CoSi2(111) (bare, Si-Co-Si termination), surface Co atom (bonded to 7 Si, and to Cl of the adsorbate; 0.5 Å below the adsorbate-free surface's top heavy atom; one of 2 alike) beside reacted SiCl4 (split into Cl2Si (on Co) and 2 × Cl (on Co and Si)), coverage 0.91 per nm² by r2SCAN ΔSCF on r2SCAN+rVV10 geometries (remark: its lab check passed, but had no case like this; its calibration, in a metal, may not carry over; other products may be lower) => BE(Co 2p3/2) relative to the Fermi edge with single-line experimental calibration 778.30 eV
clean (0001) surface of cobalt, surface Co atom (bonded to 9 Co, and to C of the adsorbate; 0.1 Å above the adsorbate-free surface's top heavy atom; one of 3 alike) beside reacted AlMe2Cl (split into CH3Al (on Co), CH3 (on Co) and Cl (on Co)), coverage 1.19 per nm² by RPBE ΔSCF on r2SCAN+rVV10 geometries (remark: its lab check passed, but had no case like this; its calibration, in a metal, may not carry over; other products may be lower; about the mean of a spin-split line) => BE(Co 2p3/2) relative to the Fermi edge with single-line experimental calibration 778.18 eV